{"formula": "PbBi2Te4", "sg": "R3m", "case": "sheet, 1 layer", "xc": "rev-vdW-DF2", "average nearest-neighbor distance [angstrom]": 3.093, "thickness d from the bottommost to the topmost atom [angstrom]": 11.71, "lattice parameter a [angstrom]": 4.420}
{"formula": "CGe7", "sg": "P-43m", "xc": "r²SCAN", "heat of formation [eV atom⁻¹]": 0.3}
{"formula": "(11-20) ordered Mg0.25Cd0.25Zn0.5O surface", "sg": "P3m1", "case": "5.0 Å slab", "xc": "PBEsol+D3(BJ)", "E_vac − E_VBM [eV]": 5.7}
{"formula": "AlGa4In7Se10Te2", "case": "2D sheet", "xc": "PET-OMat-S (machine-learned potential)", "alloy formation energy referenced to the corresponding In4Ga2TeSe5 and Al4Ga2TeSe5 sheets [meV atom⁻¹]": -0.492}
{"formula": "Cu", "sg": "Fm-3m", "case": "(111) surface, 12.6 Å film", "measured": "work function 4.9 eV (single crystal, (111) face, photoemission)", "xc": "PW91", "electron work function [eV]": 4.8}
{"formula": "Mo3S5Se", "case": "2D sheet", "xc": "HSE06", "remark": "doubtful", "E_vac − E_VBM [eV]": 6.1}
{"formula": "wurtzite GaN", "case": "neutral V_Ga defect, cell size N_atoms = 36", "xc": "PBEsol", "mean radial displacement of the defect's first coordination shell (positive outward) [angstrom]": 0.184, "maximum change in position of a host atom [angstrom]": 0.210}
{"formula": "C2NbSi2Ti3", "sg": "Pmm2", "case": "neutral V_Ti defect (site 1 of 3), relative to the pure elements, supercell of 32 atoms", "xc": "PBEsol", "formation enthalpy [eV]": 3.6}
{"formula": "ordered Hf0.5Ti0.5N", "sg": "P-6m2", "xc": "LDA", "heat of formation [eV atom⁻¹]": -2.0}
{"formula": "ordered Si0.75Ge0.25O2", "sg": "P1", "xc": "PBEsol+D3", "remark": "doubtful: it includes the strain energy of another functional's geometry", "energy relative to the composition-weighted average of SiO2 and GeO2 in their P1 forms [meV atom⁻¹]": 4.610}
{"formula": "(110) CsCl-type LiPd surface", "sg": "Pm-3m", "case": "10.4 Å slab", "xc": "r²SCAN", "average DOS within approximately ±0.2 eV of the Fermi level [states/eV per atom]": 0.307}
{"formula": "HgMnTe2", "sg": "R3m", "xc": "PET-OMat-S (machine-learned potential)", "remark": "not the ground state", "B_0 [GPa]": 35}